Computed values

We ran r2SCAN+D3(BJ) on a sheet of InGa2Te3 (space group Cm) (1 layer) and found that its hole mass (harmonic mean over directions) is 0.351 m_e.

We ran DFT (PBEsol) on Ga2Al2SbP3 (space group Pm) and found that its hole mass (harmonic mean over directions) is 0.205 m_e and its energy of mixing from GaAlSb2 and GaAlP2 in the R3m structure is 48.70 meV/atom.

When Zn$_4$Sn$_2$SiGeN$_8$ (space group No. 6) is calculated with DFT (PBEsol), the hole mass (harmonic mean over directions) is 0.434 m_e, the median energy of the optical transitions is 6.525 eV and the energy of mixing from Zn2SnGeN4 and Zn2SnSiN4 in the Pmn21 structure is 2.328 meV/atom.

When Pb2CdSn2S5 (space group R-3m) is calculated with DFT (r2SCAN), the hole mass (harmonic mean over directions) is 0.222 m_e.

We ran DFT (r2SCAN) on BaAu$_2$SnSeS$_3$ (space group No. 1) and found that its hole mass (harmonic mean over directions) is 0.611 m_e and its energy of mixing from BaAu2SnS4 and BaAu2SnSe4 in the I222 structure is 3.459 meV/atom.

When MgGaAlS$_3$Se (space group No. 1) is calculated with mTASK, the hole mass (harmonic mean over directions) is 1.486 m_e.

When Cd$_4$Zn$_6$Se$_3$STe$_6$ (space group No. 8) is calculated with DFT (r2SCAN), the hole mass (harmonic mean over directions) is 0.288 m_e and the energy of mixing from Cd2Zn3S2Te3 and Cd2Zn3Se2Te3 in the R3m structure is 5.606 meV/atom.

We ran r2SCAN+D3(BJ) on K$_2$H$_2$SSe (space group No. 2) and found that its hole mass (harmonic mean over directions) is 1.035 m_e.

We ran SCAN on LaAlTaNbO$_8$ (space group No. 3) (remark: doubtful) and found that its hole mass (harmonic mean over directions) is 1.313 m_e.

We ran mTASK on IrSnSe (space group No. 14) and found that its hole mass (harmonic mean over directions) is 0.331 m_e.

We ran DFT (PBEsol) on Pb$_5$STe$_3$Se (space group No. 44) (remark: doubtful: the gap is so narrow that the bands may be inverted) and found that its hole mass (harmonic mean over directions) is 0.139 m_e.

When a free-standing 2D crystal of ZnAs$_2$F$_{12}$ (space group No. 2) (2-layer stack) is calculated with r2SCAN+D3(BJ) (remark: doubtful), the hole mass (harmonic mean over directions) is 6.468 m_e.